| formula | space group | system | theory | remark | formation energy per atom [eV per atom] |
|---|---|---|---|---|---|
| Sb$_2$GaP$_3$ | Immm | - | DFT-PBEsol | - | 0.04 |
| B2 VRu | - | started as P4/mmm | DFT (LDA) | - | -0.19 |
| rhombohedral TlHgN3O6 | No. 146 | - | MACE-MPA-0 (machine-learned potential) | - | -0.47 |
| VW$_4$S$_9$Te | R3m | - | PET-OMat-S (machine-learned potential) | doubtful: it includes the strain energy of another functional's geometry | -0.72 |
| Ni8N | Fm-3m | - | DFT-PBEsol | - | 0.01 |
| ZrAgSi$_2$ | P4/nmm | - | DFT (LDA) | doubtful: it includes the strain energy of another functional's geometry | -0.45 |
| HgInPTe | R3m | - | DFT-PBEsol | - | -0.12 |
| BaNiGe$_3$ | I4mm | - | SOGGA11 | - | -0.58 |
| RuIn$_3$ | P4$_2$/mnm | - | WC | doubtful: it includes the strain energy of another functional's geometry | -0.16 |
| Au3In2 | R-3m | - | DFT-r2SCAN | - | -0.16 |
| Zr4MoGa | P4/mcc | - | DFT (LDA) | doubtful: it includes the strain energy of another functional's geometry | -0.19 |
| magnesium gallate | Cmce | - | SevenNet-0+D3(BJ) (machine-learned potential) | - | -2.18 |
| Ti4ZnCd | Pmmn | - | DFT-r2SCAN | - | -0.11 |
| ZrNi$_2$In$_5$ | I4/mmm | - | SOGGA | - | -0.25 |
| Sr2Zr2N5 | P4/mmm | - | DFT-r2SCAN | - | -1.01 |
| Sc3SiCP2N | Pm | - | DFT-PBEsol | - | -0.96 |
| SrMnZn3 | Pm-3m | - | SevenNet-l3i5 (machine-learned potential) | not the ground state | 0.11 |
| Na$_3$Cu$_3$P$_2$S$_8$ | P1 | - | PET-OMat-S (machine-learned potential) | - | -0.57 |
| LaLu$_5$IrS$_2$ | Amm2 | - | DFT-PBEsol | - | -0.89 |
| Cu2MgCl4 | Aem2 | - | DFT-r2SCAN | doubtful: it includes the strain energy of another functional's geometry | -1.17 |
| CdHgO$_2$ | I$\bar{4}$2d | - | SCAN | doubtful: it includes the strain energy of another functional's geometry | -0.68 |
| TiV$_2$TaSi$_4$ | Pmm2 | - | BEEF-vdW | doubtful: it includes the strain energy of another functional's geometry | -0.33 |
| NiAl$_2$Cu$_3$ | Pmmm | - | SevenNet-l3i5 (machine-learned potential) | - | -0.33 |
| MoTiCSi | R3m | - | DFT-PBEsol | - | -0.49 |
| HfZr$_5$S$_6$ | P$\bar{6}$2m | - | SevenNet-0 (machine-learned potential) | - | -1.10 |
| C$_{10}$H$_4$Cl$_2$N$_4$S$_4$ | P2$_1$/c | - | TM | doubtful: it includes the strain energy of another functional's geometry | 0.13 |
| WVO$_4$ | I4$_1$md | - | DFT (LDA) | doubtful: it includes the strain energy of another functional's geometry | -2.62 |
| CaVSe$_3$ | Pnma | - | OFR2 | doubtful: it includes the strain energy of another functional's geometry | -1.19 |
| Cs$_2$KInCl$_4$ | Cm | - | DFT-PBEsol | - | -1.69 |
| Ti$_5$Ni$_3$ | P4/mmm | - | DFT-PBEsol | - | -0.31 |
| SrY$_2$H$_8$ | P4/mmm | - | SevenNet-l3i5 (machine-learned potential) | - | -0.41 |
| V4Mo3Fe | P4/mmm | - | LAK | doubtful: it includes the strain energy of another functional's geometry | -0.07 |